First-principles data

At the rev-vdW-DF2 level, decomposition of adsorbed CHCHCCHCC to adsorbed CCHCC and adsorbed C2H2 on the Ir(100) surface (remark: not checked against measurements) shows a reaction energy (each species adsorbed separately) of 0.06 eV.